Compound & Functional & Remark & Result \\
\hline
Pm-3m FeCo(110) on C2/m As2Te3(001) & r²SCAN+rVV10 with HSE06 band edges & this method failed a lab check: a barrier's change between two metals on one substrate & electron barrier 0.01 eV; hole barrier 0.66 eV \\
tetragonal Fe$_{2}$B(001)/tetragonal TiGa$_{3}$(112) interface & r²SCAN+rVV10 & - & work of separation 3.62 J/m²; shortest distance across 2.20 Å; contact potential 1.37 eV \\
cubic ZnSe(100)/chalcopyrite MgGeP$_{2}$(001) & HSE06 hybrid DFT & not checked against measurements & valence offset (film less substrate) 0.09 eV; conduction offset (film less substrate) 0.35 eV \\
orthorhombic AlGaN$_{2}$(100) [wurtzite (11-20)]/wurtzite-derived Zn$_{2}$PN$_{3}$(100) & r²SCAN+rVV10 with HSE06 band edges & - & valence offset (film less substrate) 0.21 eV; conduction offset (film less substrate) 0.39 eV \\
HfSSe/ZrS$_{2}$ van der Waals heterostructure & r²SCAN+rVV10 with HSE06 band edges & this method failed a lab check: barrier for holes & hole barrier from the lower sheet into the upper -0.773 eV \\
Si$_{0.25}$Ge$_{0.75}$/Ge interface on Ge(110) & HSE06 with spin–orbit coupling & - & electron barrier from the first layer into the second 0.031 eV; hole barrier from the first layer into the second -0.165 eV; calculated first layer's gap 0.850 eV; calculated second layer's gap 0.716 eV \\
Zr$_{3}$Nb/SiO$_{2}$ gate stack & r2SCAN meta-GGA & a learned potential made the glass & effective work function 3.613 eV; work function of the parted electrode 3.349 eV; unrelaxed work of separation 3.108 J/m² \\
monolayer MoSi2N4 on Ti3C2Cl2 & r²SCAN+rVV10 with HSE06 band edges & this method failed a lab check: a barrier's change between two contacts, against spectra & electron barrier 1.24 eV; hole barrier 1.137 eV \\
cubic HfW$_{2}$(110)/cubic Bi$_{4}$Si$_{3}$O$_{12}$(110) interface & r²SCAN+rVV10 & this method failed a lab check: work of separation & work of separation 3.04 J/m² \\
SiGe$_{3}$/Sc$_{0.7}$Mg$_{0.3}$O$_{1.35}$ interface & r²SCAN with hybrid band edges & a learned potential made the glass; this method failed its lab check & electron barrier 2.431 eV; hole barrier 2.596 eV \\
CoAl(110)/NbB(010) & r²SCAN+rVV10 & - & work of separation 4.25 J/m²; work of adhesion (at most twice the metal's surface energy) 4.25 J/m²; contact angle 54 degrees; spacing 2.22 Å \\
Ir(111) on Ga2O3(0001) (corundum structure) & r²SCAN+rVV10 & this method failed a lab check: a work of adhesion's change between two substrates & work of separation 1.31 J/m²; work of adhesion (at most twice the metal's surface energy) 1.31 J/m²; contact angle 123 degrees \\